Computed values

monoclinic hafnium oxide, Ti_{Hf}-C_{O}, -1 charge state, spin-1/2, at the O site with 4 Hf neighbors at an average distance of 2.20 Å, near-C1 symmetry
functional: PBEsol on HSE06 geometries
remark: this charge is never the stable one
total spin population on the C atoms: 0.64 electrons
total spin population on the Hf atoms: 0.12 electrons
total spin population on the O atoms: 0.25 electrons
total spin population on the Ti atoms: -0.01 electrons